TeSe (010) surface [P212121, No. 19], thickness t = 6.6 Å
functional: hybrid DFT (HSE06)
remark: doubtful: this k-mesh is coarse for a metal
CBM depth below vacuum: 4.0 eV

SnPdScLi [F-43m, No. 216], lead on the tin site, 1 out of 8
functional: MACE-MPA-0 (machine-learned potential)
substitutional energy: 0.7 eV

BaNiPdP4 [I-4m2]
functional: PBEsol+DMFT
max. long-lived d moment (PM state): 0.077 Bohr magnetons
maximum instantaneous local moment of a d shell: 0.977 Bohr magnetons
mass enhancement factor: 1.100

SiSSe [P-1, No. 2], chlorine on the sulfur site, 1 out of 12
functional: DFT (LDA)
net spin magnetisation per cell: 1 Bohr magnetons
highest spin moment of any atom: 0.474 Bohr magnetons

ordered In0.75Al0.25As [I-42m, No. 121], neutral antisite arsenic on the aluminum sublattice, 40-atom supercell, referenced to the pure elements
functional: r²SCAN+D3(BJ)-ATM
remark: doubtful
formation energy E_f: 2.6 eV

ordered CaS0.8Se0.2 [C2/m, No. 12]
functional: MACE-MPA-0+D3(BJ) (machine-learned potential)
E_f: -2.3 eV/atom

ordered Rb0.5K0.5PtO2 [Amm2, No. 38]
functional: DFT (LDA)
DOS near E_F (about ±0.2 eV): 0.592 states/eV per atom

CuAg5Mg2 [Pbam, No. 55]
functional: SCAN+rVV10
DOS near E_F (about ±0.4 eV): 0.275 states/eV per atom